{"formula": "K2BaBe2H8", "sg": "R-3m, rhombohedral", "xc": "r²SCAN", "splitting of the top two valence bands [eV]": 0.27}
{"formula": "cubic perovskite RbMgF3", "sg": "Pm-3m", "xc": "r²SCAN", "splitting of the top two valence bands [eV]": 0.00}
{"formula": "C14H12BrNO", "sg": "P-1, triclinic", "xc": "r²SCAN+rVV10", "splitting of the top two valence bands [eV]": 0.05}
{"formula": "lanthanum arsenate", "sg": "I41/amd, tetragonal", "xc": "r²SCAN", "splitting of the top two valence bands [eV]": 0.00}
{"formula": "ZnIn2Po4", "sg": "I-4, tetragonal", "xc": "r²SCAN+rVV10", "splitting of the top two valence bands [eV]": 0.00}
{"formula": "K3TlBe2F8", "sg": "P-3m1, trigonal", "xc": "r²SCAN", "splitting of the top two valence bands [eV]": 0.87}
{"formula": "strontium diselenite", "sg": "P-1, triclinic", "xc": "r²SCAN", "splitting of the top two valence bands [eV]": 0.02}
{"formula": "PtIrI6Br", "sg": "P312, trigonal", "xc": "r²SCAN+rVV10", "splitting of the top two valence bands [eV]": 0.50}
{"formula": "Fr2NbOF5", "sg": "I4mm, tetragonal", "xc": "r²SCAN", "splitting of the top two valence bands [eV]": 0.00}
{"formula": "CsYbCl3", "sg": "Pm-3m", "xc": "r²SCAN+rVV10", "splitting of the top two valence bands [eV]": 0.00}
{"formula": "Cs3KZn2Br8", "sg": "P-3m1, trigonal", "xc": "r²SCAN+rVV10", "splitting of the top two valence bands [eV]": 0.00}
{"formula": "titanium oxyfluoride", "sg": "C2221, orthorhombic", "xc": "r²SCAN+rVV10", "splitting of the top two valence bands [eV]": 0.00}